With r²SCAN+rVV10, we obtain for one NH3 molecule in amorphous GeSe₂ network (TS geometry at one supercell's bottleneck, centred 2.15 Å from the nearest atom of the empty host, with a closest H–Se contact of 2.62 Å) (remark: a learned potential made the glass; one of the path's saddles is unconfirmed, so the barrier may be too low; a lower path may be missing) a total Bader charge of the molecule of 0.01 e, a longest molecular bond length of 1.021 Å, a maximum atomic displacement of the glass of 1.25 Å and a strain energy E_strain of the host glass of 0.39 eV.
With r²SCAN, we obtain for an O atom (of a hydroxyl; neighbours Zn at 2.01 Å (which has 4 O), In at 2.21 Å (5 O), Zn at 2.23 Å (4 O); H at 0.971 Å; 0.97 Å from the defect) at interstitial H (charge +1; as a hydroxyl; nearest metals Zn at 2.4 Å, In at 2.5 Å, Zn at 2.6 Å, Ga at 2.8 Å and Zn at 3.5 Å) in amorphous In-Ga-Zn-O (In:Ga:Zn = 1:3:2) (remark: not checked against measurements; a learned potential made the glass; without the cell's charged background, about 0.2 eV higher per unit of positive charge; with the core hole its sign may differ) an initial-state O 1s core-level binding energy shift relative to the O average in the defect-free film of 0.99 eV and an initial-state O 1s core-level shift (CLS) from the same atom's binding energy in the pristine structure of 1.97 eV.
Calculations on the reaction Hf(N(CH3)2)(NH3)(Cp)* → Hf(NH3)(Cp)* + N(CH3)2* on Hf/N-terminated HfN(100) with rev-vdW-DF2 (remark: this method puts whole depositions too far uphill) yield a ΔEr (each adsorbed species calculated separately) of 0.52 eV.
Calculations on amorphous W₃₆Si₁₄N₅₀ with one W atom replaced by Hf (mean across local environments, one per site) with r²SCAN (remark: not checked against measurements; a learned potential made the glass) yield an E_sub (vs. bulk Hf and bulk W) of -2.32 eV.
Calculations on one Cs atom on free-standing monolayer 1H-WS2 with O in place of one S of the upper face (where it lands from above, in a periodic sheet of 81 atoms) with r²SCAN+rVV10 (remark: the spin state depends on the k-mesh) yield a HOMO level, with the atom-side vacuum level as zero of -3.15 eV and an ε_LUMO relative to E_vac on the atom's side of -3.09 eV.
Calculations on a surface Ga atom (bonded to 2 As, and to O of the adsorbate; 0.6 Å below the adsorbate-free surface's top heavy atom) beside adsorbed atomic O on bare GaAs (110) substrate (at a coverage of 0.74/nm²) with HSE06 ΔSCF on r²SCAN+rVV10 geometries (remark: its lab check passed, but had no case like this; its calibration, in a metal, may not carry over; a bond of the surface opens) yield a Ga 2p3/2 BE (vs. E_vac of the adsorbate-free surface, one-point calibration to experiment) of 1122.16 eV.
With PBEsol ΔSCF on r²SCAN+rVV10 geometries, we obtain for a surface Ir atom (bonded to 9 Ir, and to C of the adsorbate; 1.2 Å below the adsorbate-free surface's top heavy atom) beside intact adsorbed CpH on Ir(111), with a quarter layer of O in fcc hollows (2×2) (coverage 0.98 per nm²) (remark: its lab check passed, but had no case like this; a bond of the surface opens) an Ir 4f7/2 core-level binding energy relative to EF (calibrated against one experimental peak) of 60.60 eV and an EB(Ir 4f7/2) − EB(substrate Ir 4f7/2) of -0.21 eV.
Calculations on polar orthorhombic (Pca21) HfO2 with Gd on 12.5% of the cation sites and compensating vacancies on 3.12% of the O sites ((001) film at 0% biaxial strain, one quasi-random Hf28Gd4O62 cell, uniform polarization reversal with oxygen crossing the cation planes, through Pbcm) with r²SCAN (remark: the same calculation in r2SCAN+rVV10 missed its lab check; real films switch at far lower fields) yield an intrinsic coercive field from max. dE/dP along the path, forward switching of 21.3 MV/cm and an ideal coercive field from the steepest point of the switching energy profile, backward of 31.8 MV/cm.
Calculations on 6L WS₂ with layer sequence AbA–BcB–CaC–BcB–CaC–BcB (bottom to top) (atomic planes listed from the bottom, A/B/C for anions and a/b/c for cations) with r²SCAN+rVV10 (remark: not checked against measurements) yield a contribution of layer 5 from the bottom to the conduction band minimum of 12 % and a contribution of layer 6 from the bottom to the conduction band minimum of 5 %.
Calculations on a single Cl-for-O substitution in an amorphous oxide with cation composition In:Ga:Zn = 1:4:1 (EF = EC, relative to ½Cl₂ and ½O₂, O site bonded in the pristine host to Ga at 1.85, 1.90 and 2.13 Å and Zn at 2.20 Å) with HSE (remark: a learned potential made the glass; not checked against measurements; one site in one model) yield an E_f (q = +1) of 2.96 eV and an E_f (q = -1) of 3.27 eV.
Calculations on a W atom (bonded to 6 F, and to Ge of the surface) of intact adsorbed WF6 on bare Ge(100), with buckled dimers (p(2×2)) (coverage 0.78 per nm²) with PBEsol ΔSCF on r²SCAN+rVV10 geometries (remark: not checked against measurements; partly dissociated, with a bond stretched by over 18%; less sure, as electrons probably drifted into a level that the hole pulls down; less sure for a transition metal in a compound) yield a W 4f7/2 binding energy shift relative to W bonded to 6 F in gas-phase WF₆ of -4.94 eV.
Calculations on P on In's site in ZnInGaO4 (R3m) (ordered model, charge +2, no free-carrier scattering, 1e20 defects/cm³) with PBEsol (partly with r²SCAN force constants) + T-matrix and Boltzmann transport (remark: the same calculation in r2SCAN missed its lab check on dopants that give free carriers; the real, disordered material conducts heat much less well) yield a mean phonon-defect scattering rate τ⁻¹ at 3 THz from the mass perturbation VM alone of 11 ns⁻¹.
Calculations on the Cl_O–F_O complex in alpha-Al₂O₃ (charge -1, spin 1/2, about C1 symmetry, nucleus: O with 3 Al at 1.76 to 1.85 Å, 2.6 Å from the atom with the most spin) with HSE (remark: this charge is never the stable one) yield a ¹⁷O HFC principal value Aii (lowest in magnitude) of -53.7 MHz, a principal component of A(¹⁷O) with the second-largest magnitude of -53.8 MHz, an oxygen-17 hyperfine interaction tensor eigenvalue farthest from zero of -73.3 MHz and a core contribution to the ¹⁷O Fermi contact term of 4.32 MHz.
With r²SCAN with half a core hole, we obtain for an O atom (neighbours In at 2.07 Å (which has 6 O), In at 2.16 Å (6 O), In at 2.23 Å (6 O), In at 2.41 Å (6 O)) in amorphous In-Ga-Zn-O (In:Ga:Zn = 4:1:1) (pristine structure from quench run 7, 1 eV line broadening, absolute energy scale set by the measured peak of ZnO) (remark: such values missed their lab check; a learned potential made the glass) an O K-edge XANES onset energy at σ = 0.25 Mb of 531.17 eV, an E_centroid (O K-edge XAS, 528–548 eV) of 538.50 eV, a location of the 1st of 2 maxima in the O K-edge absorption cross-section of 533.0 eV and an E_peak (O K-edge XAS, 2nd of 2 peaks) of 539.8 eV.
With RPBE ΔSCF on r²SCAN+rVV10 geometries, we obtain for a C atom (bonded to H, 2 C and Pt, and to Mo of the surface) of intact adsorbed Pt(MeCp)Me3 on adsorbate-free Mo (110) facet (at a coverage of 0.89/nm²) (remark: its lab check passed, but had no case like this; partly dissociated, with a bond stretched by over 18%) a C 1s core-level binding energy relative to EF (calibrated against one experimental peak) of 284.35 eV.
With PBEsol ΔSCF on r²SCAN+rVV10 geometries, we obtain for a C atom (in C8H13Pt; bonded to 3 H and Pt; C-Pt 2.06 Å) of reacted Pt(MeCp)Me3 (split into C8H13Pt (on Ge and Si) and CH3 (on Si)) on bare Si0.5Ge0.5(100), with buckled dimers (p(2×2)) (coverage 0.82 per nm²) (remark: not checked against measurements; one random arrangement of the alloy; other products may be lower) a core-level C 1s binding-energy shift (relative to C bonded to 3 H and Pt in gaseous Pt(MeCp)Me3) of -0.38 eV.